Computed values

Calculations on the Ta_Zr defect in HfZrO4 (hafnium zirconate) in P21 (ordered alloy) with r2SCAN with HSE06 band edges (remark: such peaks were too low in GaN; this method missed its lab check on levels) yield a photoluminescence peak energy for radiative recombination of a valence-band hole with the defect in charge state 0 of 3.77 eV.

With PBEsol ΔSCF on r2SCAN+rVV10 geometries, we obtain for an N atom (bonded to 2 C and Ta; one of 3 alike) of intact adsorbed Ta(NMe2)5 on clean RuAl(110) (coverage = 1.00/nm2) (remark: not checked against measurements; at best metastable, as a reacted form is lower) a core-level N 1s binding-energy shift (relative to N bonded to 2 C and Ta in gaseous Ta(NMe2)5, 1.45, 1.45 and 2.04 Å from its heavy neighbours, after adding the adsorbate-free surface's work function) of -0.12 eV.

Calculations on (1,3-cyclohexadiene)(p-cymene)ruthenium adsorbed on a full inhibitor layer of acetylacetone (enol) (bound by Hacac + NH2* → C5H7O2* + NH3; 3.4 per nm²) on a-Si3N4 slab terminated by NH2 (4.3 nm⁻²) and NH (4.3 nm⁻²) (surface cell area 1.16 nm²) with transition-state theory on r2SCAN+rVV10 (remark: not checked against measurements; one patch of a glass that a learned potential made; the slab has a lower form; with estimated vibrations) yield an Arrhenius E_des for intact molecular desorption at 250 °C of 0.71 eV, a log10 of the pre-exponential factor for molecular desorption in s⁻¹ at 250 °C of 18.9, a common logarithm of k_des in s⁻¹ for the molecularly adsorbed species leaving intact at 150 °C of 10.4 and a common logarithm of k_des in s⁻¹ for the molecularly adsorbed species leaving intact at 250 °C of 12.1.

With r2SCAN meta-GGA, we obtain for Si on Rh's site paired with one Rh vacancy in Rh2Si in Pnma (remark: this method missed its lab check on diffusion in compounds) a defect formation energy (effective), E_f^eff, for the on-stoichiometry crystal at 300 °C of 3.82 eV.

With HSE06 on r2SCAN geometries, we obtain for a Ga atom (bonded to 4 O at 1.83 to 1.89 Å) (the lower in coupling of 2 such) in amorphous Ga-Zn oxide (Ga:Zn = 1:5) (defect-free, quenched sample 2) (remark: such values missed their lab check; a learned potential made the glass; the sign means little, as η is near 1) a ⁷¹Ga QCC (C_Q) of -14.1 MHz.

Calculations on the exchange reaction PtCl2(CO)2(g) + SiH2Cl2(g) → PtHCl(CO)2(g) + SiHCl3(g) with ωB97M-V//ωB97X-D3(BJ) yield an Eckart transmission coefficient for the highest-energy transition state at 100 °C of 1, an Eckart transmission coefficient for the highest-energy transition state at 200 °C of 1, an Eckart transmission coefficient for the highest-energy transition state at 300 °C of 1 and an Eckart transmission coefficient for the highest-energy transition state at 400 °C of 1.

Calculations on a surface Ru atom (bonded to 9 Ru, and to Ru of the adsorbate; level with the adsorbate-free surface's top heavy atom) beside intact adsorbed RuO4 on adsorbate-free Ru(0001) (coverage = 0.99/nm2) with r2SCAN+rVV10 (remark: partly dissociated, with a bond stretched by over 18%; at best metastable, as a reacted form is lower) yield a minimum bond distance r_min(Ru–Ru) of 2.56 Å, a longest Ru–Ru bond length of 2.82 Å and a d(Ru_surf–Ru_ads) of 2.41 Å.

Calculations on cyclo[CH2CH2CH2CH2CH2CH2] adsorbed on Rh(111) with detailed balance with unit sticking on rev-vdW-DF2 (remark: this method missed its lab check on binding energies) yield a log10(kd/s⁻¹) for desorption at 200 °C of 7.5, a log10(kd/s⁻¹) for desorption at 300 °C of 8.8 and a log10(kd/s⁻¹) for desorption at 400 °C of 9.8.

With harmonic transition-state theory on RPBE//rev-vdW-DF2, we obtain for the reaction TiI* → Ti* + I* on N/Ti-terminated TiN(100) a log10 of the rate constant of the forward reaction in s⁻¹ at 200 °C of 1.2, a log10 of the rate constant of the forward reaction in s⁻¹ at 300 °C of 3.0, a log10 of the rate constant of the forward reaction in s⁻¹ at 400 °C of 4.3 and a log10(k_rev/s⁻¹) at 300 °C, per site at unit coverages of 12.3.

Calculations on interstitial O in amorphous In-Zn oxide (In:Zn = 1:2) (at a site where it rests at charge 0 as a peroxide ion, with O bonded to In at 2.23 Å, In at 2.32 Å, and O bonded to In at 2.19 Å, In at 2.29 Å, In at 2.41 Å) with HSE06 hybrid DFT (remark: a learned potential made the glass; not checked against measurements, and a related check on crystals missed; a single hole may be bound too weakly; one site in one model) yield an effective correlation energy U of -0.75 eV.

With ωB97X-D3(BJ), we obtain for gaseous OsS3 (name: osmium trisulfide) a r(Os-S) (center to ligand) of 2.051 Å and a S–Os–S angle of 120 °.

Calculations on an ordered monolayer of the phosphonic acid C11H25O4P (R-PO(OH)2 → RPO3H* + ½ H2, R = 11-hydroxyundecyl) on bare Co(0001) substrate (3.81 × 10¹⁴ molecules/cm², 1 per cell) with optB88-vdW on rev-vdW-DF2 geometries (remark: not checked against measurements) yield an average reaction energy per adsorbate (uncoated surface and gas as reference, negative = favourable) of -3.09 eV.